First-principles data

At the DFT (PBEsol) level, wurtzite GaN co-doped with Ca (8.33% of cation sites) and Nb (4.17% of cation sites) (fully relaxed, single Ga42Ca4Nb2N48 SQS, single domain) (remark: the same calculation in r2SCAN+rVV10 missed its lab check) shows a 33 component of the piezoelectric strain tensor d of 4.9 pm/V, a 31 component of the piezoelectric strain tensor d of -2.3 pm/V, a 15 component of the piezoelectric strain tensor d of -3.7 pm/V and a piezoelectric strain coefficient d33,f of a laterally clamped film, along c of 3.30 pm/V. At the RPBE//r2SCAN+rVV10 level, the reaction 1/2 Br2(g) → Br(surface) on Br/Ag(111) with 6.9 Br atoms nm⁻² adsorbed on the originally clean surface (surface area of 0.86 nm² per cell) (remark: r2SCAN+rVV10 missed its lab check; a rebuilt layer, which a real surface needn't reach) shows a mean ΔE_rxn from zero up to this coverage of -0.90 eV and a mean energy of reaction for raising the coverage from 4.6 per nm² to this value of -0.37 eV. At the r2SCAN+rVV10 level, wz-ZnO with a cation-site Ca concentration of 25% ((0001) film, biaxial strain ε = +3%, one quasi-random cation arrangement in a Zn36Ca12O48 cell) shows a mean Zn charge state from Bader partitioning, positive for electron loss of 1.27 e, a mean Ca charge state from Bader partitioning, positive for electron loss of 1.54 e and a mean O charge state from Bader partitioning, positive for electron loss of -1.34 e. According to r2SCAN+rVV10//rev-vdW-DF2, the decomposition of CH3CH(CH3)OH* to CH3CH(CH3)O* + H* on the (0001) surface of ruthenium precovered with ethylbenzene at 1.3 molecules per square nanometer (1.59 nm² cell, PhEt: ethylbenzene) (remark: the same calculation in rev-vdW-DF2 missed its lab check on clean surfaces' barriers) has a transition-state energy relative to the adsorbed reactant of 0.59 eV. At the DFT (r2SCAN) level, the Au_{Zr} defect in m-zirconia (total magnetization (μB): 1 for q = -4, 0 for q = -5) (remark: it has rearranged away from the named sites; one charge is never the lowest (negative U); an unsure charge correction; the host also self-traps holes; such barriers missed their lab check, and real ones can be far lower) shows a classical activation energy for hole capture at charge -5, from the CC diagram of 2.06 eV and an activation barrier for capture of a hole at charge -5, Marcus model of 0.82 eV. At the DD-r2SCAN level, W_{In}-O_{i} in monoclinic IGZO (InGaZnO4) [P2/m, monoclinic] (cations ordered, In site, first shell of 6 O with mean distance 2.19 Å, m_tot = 1 μB at q = +2 and 0 μB at q = +1, metastable (not lowest-energy) state at q = +1) (remark: one charge is never the lowest (negative U); such values missed their lab check) shows a Franck–Condon relaxation energy in charge state +2 after a vertical transition from charge state +1 of 1.47 eV, an electron–phonon coupling strength (Huang–Rhys factor) in charge state +2, from the geometry of charge state +1 of 65, an effective harmonic phonon energy of the q = +2 potential energy curve in the +2/+1 configuration coordinate diagram of 20 meV, a Franck–Condon relaxation energy in charge state +1 after a vertical transition from charge state +2 of 1.47 eV, an electron–phonon coupling strength (Huang–Rhys factor) in charge state +1, from the geometry of charge state +2 of 56 and an effective harmonic phonon energy of the q = +1 potential energy curve in the +2/+1 configuration coordinate diagram of 23 meV. According to r2SCAN+rVV10 on rev-vdW-DF2 geometries, an ordered monolayer of the phosphonic acid C7H9O3P (R-PO(OH)2 → RPO3H* + ½ H2, R = benzyl) on (110) face of bare molybdenum (coverage 4.09 molecules nm⁻², 2 per surface cell) (remark: this kind of calculation missed its lab check; such changes were mostly too negative) has a work function change upon coating of -1.87 eV. At the DFT (r2SCAN) level, interstitial N next to a vacancy of Al in CuAl [C2/m] (vacancy on the 4i Al site whose nearest neighbor is Cu at 2.50 Å, cell with β = 125°) (remark: only metastable, as the same atoms are lower as a pair) shows a relaxation volume in a 240-site supercell of 1.7 Å3, a d_min(defect–Al) of 1.89 Å, a N–vacancy-centre distance of 1.87 Å and a QTAIM charge of the N defect atom of -2.16 e. At the r2SCAN ΔSCF level, an O atom (neighbours In at 2.04 Å (which has 4 O), In at 2.12 Å (5 O), In at 2.15 Å (5 O); 2.58 Å from the defect) at an O vacancy (charge +2; the missing O was bonded to 3 In; nearest metals In at 2.4 Å, In at 2.5 Å, In at 3.0 Å, Zn at 3.1 Å and In at 3.2 Å) in amorphous In-Ga-Zn-O (In:Ga:Zn = 3:1:1) (remark: not checked against measurements; a learned potential made the glass; without the cell's charged background, about 0.2 eV higher per unit of positive charge) shows a ΔBE(O 1s) relative to the O mean in the defect-free film of 0.25 eV. According to LAK on r2SCAN geometries, an O atom (bonded to 4 In; to 4 In and 1 Ga without the defect; 3.20 Å from the defect) at an O vacancy (charge +2; the missing O was bonded to 1 In and 2 Ga; nearest metals Ga at 2.6 Å, In at 2.7 Å, In at 2.9 Å, Ga at 2.9 Å and Ga at 3.5 Å) in amorphous In-Ga oxide (In:Ga = 2:1) (remark: such values missed their lab check; a learned potential made the glass; includes a lasting rearrangement of the glass) has a ¹⁷O C_Q of 1.49 MHz. According to DFT (PBEsol), the band of the umbrella of CH3 bonded to C (2 modes per cell) at the reacting site after the step Ru(dmbd)(CO)3 → Ru(dmbd)(CO)2* + CO (dmbd = 2,3-dimethylbutadiene) on β-phase Si3N4 (0001) surface with areal densities of 6.0 NH2/nm² and 6.0 NH/nm² (in-plane cell area of 1.5 nm²) (remark: not checked against measurements; the product may have lower forms) has an IR intensity per cell with the field normal to the surface of 4.9 km/mol. At the DD-PBE0 on HSE06 geometries level, Mg_{Hf}-Ta_{Hf} in m-hafnium oxide (charge 0, spin 1/2, about C1 symmetry, nucleus: Ta with 7 O at 1.88 to 2.27 Å, part of the defect, 3.72 Å from the atom with the most spin) (remark: transition-metal guests' couplings missed their lab check; this charge is never the stable one; the PAW potential made test molecules' isotropic parts too large; the isotropic part lacks core polarization) shows an isotropic hyperfine coupling constant of ¹⁸¹Ta of -1.03 MHz. At the DFT (PBEsol) level, the In_{i} defect in θ-alumina [C2/m, monoclinic] (at the lowest point of the migration energy curve) (remark: a rival form or path lies close; not checked against measurements) shows a lowest principal elastic dipole moment at charge +1 and E_F = E_v (positive sign: defect expands the lattice) of 27.6 eV, an elastic dipole tensor, middle principal component, q = +1, E_F at VBM, positive if the defect expands the lattice of 27.7 eV and a largest principal value of the elastic dipole tensor in charge state +1 with the Fermi level at the VBM (positive for lattice expansion) of 46.9 eV. According to harmonic transition-state theory on r2SCAN+rVV10//rev-vdW-DF2, the reaction Ta(CO)3* → Ta(CO)2* + CO* on N-terminated ε-TaN(10-11) (remark: the same calculation in rev-vdW-DF2 missed its lab check on barriers) has a log10 k_f(200 °C) in s⁻¹ of 8.3, a log10 k_f(300 °C) in s⁻¹ of 9.0, a log10 k_f(400 °C) in s⁻¹ of 9.5 and a log10 k_b (s⁻¹ per site, unit coverages) at 300 °C of 8.6. At the DFT (r2SCAN) level, an O atom (bonded to 2 Ga and 1 Zn; 3.56 Å from the defect) at an O vacancy (charge +2; the missing O was bonded to 2 Ga and 2 Zn; nearest metals Ga at 2.1 Å, Zn at 2.2 Å, Ga at 2.4 Å, Ga at 3.5 Å and Zn at 3.5 Å) in amorphous Ga-Zn-O with Ga:Zn = 2:1 (remark: such values missed their lab check; a learned potential made the glass; includes a lasting rearrangement of the glass) shows a ¹⁷O C_Q of 6.22 MHz and an asymmetry η_Q of the quadrupole coupling tensor of 0.69. According to hybrid DFT (HSE06), In_{Si}-Te_{Si} in silicon (Si) (charge 0, spin 1/2, about C3v symmetry, nucleus: Te with 3 Si at 2.60 to 2.61 Å and 1 In at 2.85 Å, part of the defect, 2.6 Å from the atom with the most spin) (remark: the cell is far too small for this state; the isotropic part lacks core polarization; in a test radical the isotropic part was over 25% off the all-electron value) has an isotropic ¹²⁵Te hyperfine coupling a of -2342 MHz and an anisotropic ¹²⁵Te hyperfine constant b (A∥ = a + 2b) of -31.2 MHz.